Simulation summary

| formula | space group | case | functional | remark | ²⁹Si A-tensor principal component of least magnitude [MHz] | ²⁹Si A-tensor principal component of second-largest magnitude [MHz] | largest-magnitude principal value of the ²⁹Si hyperfine tensor [MHz] |
|---|---|---|---|---|---|---|---|
| diamond cubic Si | Fd-3m | Pd on Si's site next to interstitial H, charge 0, spin 1/2, about C1 symmetry, nucleus: Si with 4 Si at 2.35 to 2.37 Å, 5.89 Å from the atom with the most spin | DFT-HSE06 | the isotropic part lacks core polarization | -16.2 | -16.8 | -27.3 |